Computed values

| crystal | symmetry | system | functional | result |
|---|---|---|---|---|
| CdSnO3 | C2/m | - | SevenNet-l3i5 (machine-learned potential) | ΔEf -1.35 eV per atom |
| SnSiO4 | Cmmm | +1.6% biaxial strain in the (001) plane | LDA | mean atomic volume 10.1 Å3/atom |